DFT results

In3P2Bi (I-4m2) was studied in r2SCAN (remark: without LO-TO splitting), where its ω_max(Γ) equals 298 cm-1.
Within r2SCAN, A15 V3Ga (at the lattice parameters of V3Al) is found to have a density of electronic states g(E) within roughly 0.2 eV on either side of the Fermi level of 1.227 states/eV per atom and a spin polarization near the Fermi level of -34.74 %.